| formula | system | functional | remark | unscreened plasma frequency along c [eV] |
|---|---|---|---|---|
| AlB2-type titanium diboride | (0001) plane strained biaxially by +2% | DFT (PBEsol) | doubtful | 3.163 |